Simulation summary

formula & space group & method & energy per atom referenced to the Pnnm structure [meV atom⁻¹] \\
\hline
PbO2 & Pnma & hybrid DFT (HSE06) & 93.65 \\